Simulation summary

* hexagonal Ba3BPO3 [P6_3/mmc], (0001)-plane biaxial strain: +2%, cell clamped out of plane: r2SCAN meta-GGA static εr 16.8
* scheelite-type thorium germanate, ε_biax = +1.5% in the (001) plane: r2SCAN+D3(BJ) static εr 18.9
* monoclinic PtSnS4 [C2/m], ε_biax = +3% in the (001) plane: PBE+D3(BJ) (remark: doubtful) static εr 14.7
* wurtzite aluminum nitride, ε_biax = +2% in the (0001) plane: r2SCAN meta-GGA static εr 8.6; vs experiment: unstrained AlN (hexagonal, P63mc): static permittivity 8.5
* parascandolaite (potassium magnesium trifluoride): DFT-LDA static εr 6.4; vs experiment: static permittivity 5.98
* rhombohedral ordered AlP0.5As0.5 [R3m], under uniaxial strain of -1.5% in the [1-100] direction: DFT (PBEsol) static εr 11.0
* Al5C3N [P63/mmc]: DFT (PBEsol) static εr 18.7
* wurtzite aluminum antimonide, ε_biax = -1.2% in the (11-20) plane: DFT (PBE) (remark: doubtful) static εr 12.9; vs experiment: unstrained AlSb (F-43m): static permittivity 11 (300 K)
* rutile (titania): DFT (PBEsol) (remark: doubtful) static εr 449.6; vs experiment: static permittivity 85 (rutile, ceramic)
* tetragonal ordered Ge0.5Si2.5N4 [I-4], (100)-plane biaxial strain: +4.5%, cell clamped out of plane: DFT (PBEsol) static εr 10.4
* CuAu-ordered Ga0.5Al0.5N: DFT (PBE) static εr 9.6
* hexagonal ordered Mg0.5Zn0.5O [P-6m2]: DFT (PBEsol) static εr 11.4